Simulation summary

compound  space group  functional  remark  magnetic moment [μB per atom]
Ba3Cu3Ge20  Pm-3n  r2SCAN+rVV10  -  0.0
Mg4Ta2WAu5  P4/mmm  GGA-PBEsol  -  0.0
LiMgPdSi  F-43m  r²SCAN  -  0.0
BaZn2Sb2  Pnma  r²SCAN  -  0.0
orthorhombic magnesium silicon nitride  Pna21  r2SCAN+rVV10  -  0.0
GaAl3P4  P3m1  HSE  -  0.0
Lu3MgCu4Sn4  P-43m  r²SCAN  -  0.0
NbV5O15  Cm  r²SCAN  -  0.0
Mg3SnBr3  Pm-3m  GGA-PBEsol  the magnetic order is undecided  0.0
Zn3InO4  I-42m  r²SCAN  -  0.0
Bi2SnTe4  R-3m  HSE06+D3  -  0.0
Al3Ge2Sb3  R3m  r²SCAN  -  0.0
Sc2MgTiB4N2  P2/m  r²SCAN  -  0.0
BaPdSi3  I4mm  r²SCAN  -  0.0
BaScHfSbSe6  Pc  HSEsol  -  0.0
Ba2SrMgTe2S3  P21/m  r2SCAN+rVV10  -  0.0
Ga2Al4O9  P63cm  r²SCAN  -  0.0
Cs2Cd2Te3  I4/m  r2SCAN+rVV10  -  0.0
Ba2Sr2AsPH2  P21  r2SCAN+rVV10  -  0.0
Mn2FeB4  Immm  r²SCAN  -  1.0
Li2BeGeS4  C2221  r²SCAN  -  0.0
Hf2CBi  R-3m  r²SCAN  -  0.0
Ge7Se8  Amm2  r2SCAN+rVV10  -  0.0
lutetium oxyfluoride  F-43m  r²SCAN  -  0.0
Al4Si3O12  I-42d  HSE  -  0.0
Cs2Sr2BiAsO6  P21  r²SCAN  -  0.0
Li3SmI6  C2/m  r2SCAN+rVV10  4f moments left out  0.0
Pd2Pt3Se5  P-43m  r²SCAN  -  0.0
Ge5Si  Pbam  r²SCAN  -  0.0
Ca2MgTe3  P2/m  r2SCAN+rVV10  -  0.0
Rb3Cu5Se5  Cmcm  r2SCAN+rVV10  -  0.0
pyrophanite (MnTiO3)  R-3  r2SCAN+U  -  0.0